Calculated properties

RbGaS2 (Ama2) by r2SCAN => theoretical band gap 3.49 eV